{"formula": "TiNbRu2", "sg": "Fm-3m", "xc": "DFT (LDA)", "cell volume per atom [Å³ per atom]": 14.5}
{"formula": "Nb₃TaC₄", "sg": "P6̄m2", "case": "+0.8% biaxial strain parallel to (0001)", "xc": "CHGNet 0.3.0 (machine-learned potential)", "cell volume per atom [Å³ per atom]": 13.6}
{"formula": "V₃Hf₂N₅", "sg": "R3̄m", "xc": "MACE-MPA-0 (machine-learned potential)", "elastic stiffness coefficient c44 [GPa]": 138.3, "Voigt-Reuss-Hill Poisson ratio ν_VRH": 0.296, "longitudinal sound velocity vl (polycrystalline) [km s⁻¹]": 6.515, "transverse elastic wave velocity in the polycrystal [km s⁻¹]": 3.506, "elastic Debye temperature θD [K]": 542.3}
{"formula": "A15 GaNb₃", "xc": "SevenNet-l3i5 (machine-learned potential)", "formation energy per atom [eV/atom]": -0.17}
{"formula": "TiSiC₂", "sg": "R3m", "case": "+1.6% axial strain in the [0001] direction", "xc": "DFT-PBEsol", "unit-cell edge length a [angstrom]": 3.158, "length of lattice vector c [angstrom]": 16.24, "density [g/cc]": 3.550, "average nearest-neighbor distance ⟨dNN⟩ [angstrom]": 1.937, "minimum first-shell coordination distance d_min of C [angstrom]": 1.917, "longest C bond length in the first coordination shell [angstrom]": 2.095}
{"formula": "EuZn2Ge2", "sg": "P4/nmm", "case": "+3% biaxial strain in the (110) plane", "xc": "PET-OMat-S (machine-learned potential)", "cell volume per atom [Å³ per atom]": 20.9}
{"formula": "SnTi₂Ba₃O₉", "sg": "Cmm2", "case": "+1.2% axial strain in the [010] direction", "xc": "DFT (r2SCAN)", "longest O bond length in the first coordination shell [angstrom]": 2.086, "mean transverse normal strain [%]": -0.323}
{"formula": "Al₃Mg₂La", "sg": "P6/mmm", "case": "lattice fixed to that of LaPd₂Al₃", "xc": "MACE-MPA-0 (machine-learned potential)", "shear modulus (VRH average) [GPa]": 60.12, "VRH-averaged elastic modulus E [GPa]": 151.8, "elastic stiffness coefficient c11 [GPa]": 155.8, "elastic stiffness coefficient c12 [GPa]": 54.29, "elastic stiffness coefficient c13 [GPa]": 82.21, "elastic stiffness coefficient c33 [GPa]": 245.8}